Calculations on the CH2CH2CH2CHCHCH ring adsorbed on Al/Ru-terminated RuAl(110) with rev-vdW-DF2 yield a shortest C–Ru bond length between adsorbate and surface of 2.12 Å, a shortest H–Ru bond length between adsorbate and surface of 1.94 Å, a r_max(C–C), adsorbate-internal bonds of 1.54 Å and a C–H bond distance in the adsorbate of 1.16 Å. Calculations on CF adsorbed on Ru(0001) with an O precoverage of 3.9 nm⁻² (A = 1.02 nm²) with rev-vdW-DF2 yield a shortest C–Ru bond length between adsorbate and surface of 2.01 Å and a C–F bond distance in the adsorbate of 1.34 Å.